First-principles data

crystal	symmetry	functional	transverse speed of sound in a polycrystal [km/s]	elastic Debye temperature [K]
CaPbMo2O8	I-4	PET-OMat-S (machine-learned potential)	2.253	308.1
Ba6Au3AsP2	Immm	PET-OMat-S+D3(BJ) (machine-learned potential)	1.746	185.3